Calculated properties

Mn2As in Pm; r2SCAN meta-GGA; PDOS(E$_{F}$) of manganese 3d orbitals per eV per atom of Mn 0.56; PDOS(E$_{F}$) of arsenic 4s orbitals per eV per atom of As 0.010; PDOS(E$_{F}$) of arsenic 4p orbitals per eV per atom of As 0.085
HfSc$_{2}$Ba$_{3}$O$_{9}$ in P$\bar{3}$m1, #164; r2SCAN meta-GGA; PDOS(E$_{F}$) of barium 5d orbitals per eV per atom of Ba 0.047; PDOS(E$_{F}$) of scandium 3d orbitals per eV per atom of Sc 0.033; PDOS(E$_{F}$) of hafnium 5d orbitals per eV per atom of Hf 0.025; PDOS(E$_{F}$) of oxygen 2p orbitals per eV per atom of O 0.76
ScRb$_{6}$Se$_{4}$ in P6$_{3}$mc, #186; r2SCAN+rVV10; PDOS(E$_{F}$) of scandium 3d orbitals per eV per atom of Sc 0.20; PDOS(E$_{F}$) of selenium 4p orbitals per eV per atom of Se 0.013
BiAs3 in Pmm2; r2SCAN+rVV10; PDOS(E$_{F}$) of bismuth 6s orbitals per eV per atom of Bi 0.016; PDOS(E$_{F}$) of bismuth 6p orbitals per eV per atom of Bi 0.034; PDOS(E$_{F}$) of arsenic 4s orbitals per eV per atom of As 0.012; PDOS(E$_{F}$) of arsenic 4p orbitals per eV per atom of As 0.084